Calculated properties

CaPdGa2Pb in I4mm; optB88-vdW; enthalpy of formation: -0.45 eV atom⁻¹
CsMg4P3 in P4/mmm; rSCAN; orientationally averaged effective hole mass (harmonic average): 1.175 mₑ
Li2HfWO6 in R-3; DFT (PBEsol); single-crystal elastic constant C13: 103.2 GPa; single-crystal elastic constant C33: 245.1 GPa; single-crystal elastic constant C44: 102.4 GPa; polycrystalline Poisson's ratio ν (Hill average): 0.239; longitudinal acoustic velocity (polycrystalline average): 5.941 km/s; shear sound speed (polycrystalline): 3.478 km/s
Cd2PbS2Te in P3m1; DFT-LDA; me*: 0.23 mₑ
VIr in C2/m; r²SCAN+rVV10; electronic DOS in a window of about ±0.4 eV centered on the Fermi energy: 1.012 states/eV per atom
YMg5 in P6/mmm; r²SCAN+SOC; calculated Eg: 0.00 eV
Au2Mg3 in R-3m; DFT (r2SCAN); electronic DOS in a window of about ±0.2 eV centered on the Fermi energy: 0.351 states/eV per atom
BaScCuTe3 in Cmcm; vdW-DF2; calculated minimum direct band gap: 0.564 eV